Calculated properties

Crystal, System, Theory, Remark, Result
bare AlN(10-10), "C atom (in C4F3; bonded to F and C, and to Al of the surface) of reacted hexafluorobutadiene (split into 3 × F (on Al) and C4F3 (on Al and N)), coverage 1.08 per nm²", r²SCAN+rVV10, other products may be lower, C–F bond length 1.34 Å; bond length d(C-C) 1.36 Å; d(C–Al_surf) 2.00 Å; vertical position with respect to the top non-H surface atom prior to adsorption 2.0 Å
"H-covered Ru(0001) (θ = 1 ML, fcc sites)", "C atom (bonded to 3 F, and to Ru of the surface) of intact adsorbed CF3, θ = 0.99 nm⁻²", r²SCAN+rVV10, "at best metastable, as a reacted form is lower", C–F bond length 1.35 Å; d(C–Ru_surf) 2.14 Å; vertical position with respect to the top non-H surface atom prior to adsorption 2.4 Å